DFT results

Compound, Symmetry, Case, Method, Result
Ca4As2HBr, R-3m, -, PET-OMat-S+D3(BJ) (machine-learned potential), frequency of the lowest Γ-point optical mode (negative values denote imaginary frequencies) 65.38 cm⁻¹
PdFeCl4, I-4, spins up-down-up-down, GGA-PBEsol, maximum atom-resolved spin moment 3.400 μ_B
cubic Pb2ScNbO6, -, -, MS0, effective mass of electrons 0.28 m_e
Zr2InN, P63/mmc, -1% uniaxial strain along [0001], r2SCAN+SOC, "density of electronic states g(E) within roughly 0.2 eV on either side of the Fermi level 0.405 states/eV per atom; E_strain 0.886 meV atom⁻¹; σ (uniaxial, tension positive) -1.776 GPa"
Cd5ZnSSe5, P3m1, under biaxial strain of -2% in the (0001) plane, PBE0-1/3, calculated lowest direct bandgap 2.738 eV
In2Ga3P5, Cm, -, PET-OMat-S (machine-learned potential), frequency of the lowest Γ-point optical mode (negative values denote imaginary frequencies) 61.49 cm⁻¹
TiMo3N4, P2/m, under biaxial strain of +3% in the (001) plane, r²SCAN, density of electronic states g(E) within roughly 0.2 eV on either side of the Fermi level 0.478 states/eV per atom; E_strain 33.72 meV atom⁻¹; half-trace of the in-plane stress tensor (compression negative) 17.37 GPa
PtSe2O6F2, P-3, on the lattice of PtS2O6F2, r2SCAN+rVV10, mean NN distance 1.752 Å; average distance from the Se site to its 4 nearest neighbors 1.732 Å